We ran PBEsol on MoRe3 (space group P-6m2) and found that its D(E) averaged from about 0.4 eV below to about 0.4 eV above E_F is 1.004 states/eV per atom.

When Pb2CSn (space group P3m1) is calculated with PET-OMAD-S (machine-learned potential), the compression modulus is 46 GPa.

When Cs2PtC2 (space group P-3m1) is calculated with r2SCAN (remark: doubtful), the m_h* (harmonic average over directions) is 0.375 m_e.

When NbWS2Se2 (space group Pm) ((1+1) SL) is calculated with GFN1-xTB (tight binding), the average volume per atom is 17 Å³/atom.

When Co2GeSi (space group Pmn21) is calculated with PBEsol, the D(E) averaged from about 0.4 eV below to about 0.4 eV above E_F is 0.618 states/eV per atom, the spin polarization near the Fermi level is -16.12 % and the maximum atom-resolved spin moment is 0.282 Bohr magnetons.

We ran PBE+D3(BJ) on sinoite (disilicon dinitride oxide) and found that its m_h* (harmonic average over directions) is 2.485 m_e.

When ZrTiGe2 (space group Amm2) is calculated with PBE, the ΔE_f is -0.5 eV/atom.

We ran r2SCAN on CsAgO (space group Cmcm) and found that its crystal density is 4.728 g/cm3, its mean NN distance is 2.362 Å, its cell length a is 5.775 Å, its b lattice parameter is 11.25 Å, its cell length c is 5.553 Å and its mean interatomic distance between silver and its 2 nearest neighbouring atoms is 2.052 Å. When CsAgO (KAgO type, I-4) is measured, the density is 5.26 g/cm³ (X-ray density).

We ran r2SCAN on Mg6SSe5 (space group Cm) and found that its m_h* (harmonic average over directions) is 0.722 m_e.

We ran PBE+D3(BJ) on an atomically thin sheet of WS2 (tungsten disulfide) (double layer, interlayer rotation 180°, S–S eclipsed across the interface) and found that its cell length a is 3.157 Å, its mean NN distance is 2.409 Å, its distance between the outermost atomic planes is 9.800 Å and its centre-to-centre interlayer spacing is 6.646 Å.

When Hf2MoWN4 (space group P-6m2) ((1+1) SL) is calculated with PBE, the crystal density is 13.18 g/cm3, the mean NN distance is 2.190 Å, the cell length a is 2.987 Å, the cell length c is 11.29 Å, the mean interatomic distance between molybdenum and its 6 nearest neighbouring atoms is 2.179 Å and the mean interatomic distance between tungsten and its 6 nearest neighbouring atoms is 2.158 Å.

When an atomically thin sheet of GaSe (gallium selenide) (double layer, interlayer rotation 180°, Se–Se eclipsed across the interface) is calculated with PBE+D3(BJ), the IP is 5.6 eV.

When a sheet of VS2 is calculated with PBEsol, the E_vac − E_F is 6.0 eV.

When Ta2WCo (space group Fm-3m) is calculated with LDA (remark: doubtful: it includes the strain energy of another functional's geometry), the ΔE_f is 0.0 eV/atom.

When NbMoSe2S2 (space group P3m1) (2 + 2 superlattice) is calculated with PBE+D3(BJ) (remark: doubtful), the D(E) averaged from about 0.4 eV below to about 0.4 eV above E_F is 0.383 states/eV per atom.

We ran PBE on Pt2SeSTe2 (space group P3m1) ((1+1) SL) (remark: doubtful: it includes the strain energy of another functional's geometry) and found that its ΔE_f is -0.3 eV/atom.

We ran r²SCAN+D3(BJ) on an atomically thin sheet of Bi2SeTe2 (parallel-stacked bilayer, Te on top of Te) (remark: doubtful) and found that its EA is 5.2 eV.

We ran GLLB-SC on cubic aluminum phosphide and found that its CBM effective mass is 0.34 m_e.

We ran PET-OMat-S (machine-learned potential) on Ni2In-type FeNiGe and found that its ΔE_f is -0.1 eV/atom.

When Mg2ZnCdHg2Te6 (space group Pmm2) (1 + 1 superlattice) is calculated with r2SCAN, the average volume per atom is 34 Å³/atom.

When CsInCl3 (space group Fm-3m) is calculated with PBE, the crystal density is 3.374 g/cm3, the mean NN distance is 2.890 Å, the cell length a is 11.17 Å and the mean interatomic distance between indium and its 6 nearest neighbouring atoms is 2.793 Å.

When Sc2TaVAl2As2 (space group Pm) ((1+1) SL) is calculated with PBEsol, the crystal density is 6.539 g/cm3, the mean NN distance is 2.584 Å, the cell length a is 5.221 Å, the b lattice parameter is 3.761 Å, the cell length c is 6.799 Å and the conventional unit cell angle β is 90.34 deg.

When Al2AsBi (space group P-4m2) is calculated with PBE0 (remark: doubtful: the k-mesh, or the interpolation on it, may be too coarse), the calculated electronic band gap is 1.4 eV.

When Pd2Cu2InSnBi2 (space group P3m1) ((2+2) SL) is calculated with r2SCAN, the crystal density is 9.951 g/cm3, the mean NN distance is 2.688 Å, the cell length a is 4.215 Å, the cell length c is 21.50 Å, the mean interatomic distance between tin and its 6 nearest neighbouring atoms is 2.762 Å and the mean interatomic distance between indium and its 6 nearest neighbouring atoms is 2.763 Å.